Computed values

Fe-substituted 2H-WS2 (P63/mmc, 4.17% of W replaced, N_Fe = 7.7×10²⁰ cm⁻³) (bulk layered crystal, periodic array of neutral dopants, at the undoped r2SCAN+rVV10 lattice, second-lowest competing form, site symmetry mm2) was studied in r2SCAN+rVV10 (remark: not checked against measurements), where its energy relative to the preferred form with site symmetry -6m2 equals 0.210 eV, its ⟨dNN⟩ around Fe equals 2.301 Å, its minimum nearest-neighbour distance of Fe equals 2.291 Å, its d_max(Fe–NN) equals 2.321 Å, its shift of Fe away from its nominal lattice site equals 0.10 Å and its magnetic moment per impurity atom equals 2 μB.